First-principles data

- Bi1 Cd1 Li1 (space group F-43m): PET-OMat-S (machine-learned potential) ΔEf -0.2 eV atom⁻¹
- IrRuCo2 (space group P4/mmm): DFT-LDA (remark: doubtful: it includes the strain energy of another functional's geometry) ΔEf 0.1 eV atom⁻¹
- Fe1 Mn1 Ni3 Pt3 (space group Pmm2): DFT (PBEsol) ΔEf -0.2 eV atom⁻¹
- tetragonal perovskite SrZrO3: DFT (PBEsol) (remark: doubtful: it includes the strain energy of another functional's geometry) ΔEf -3.5 eV atom⁻¹; vs experiment: SrZrO3 (Pnma): formation enthalpy -422.6 kcal/mol (298 K)
- La1 N1 O2 Ti1 (space group I212121): DFT (PBEsol) ΔEf -2.8 eV atom⁻¹
- Al1 Br1 Cs1 F2 (space group Imm2): PBEsol+D3(BJ) (remark: doubtful: it includes the strain energy of another functional's geometry) ΔEf -2.5 eV atom⁻¹
- Ga4Al4N7P (space group Cm): PET-OMat-S (machine-learned potential) ΔEf -0.8 eV atom⁻¹
- thiospinel CuIr2S4 (space group Fd-3m): DFT (PBE) ΔEf -0.4 eV atom⁻¹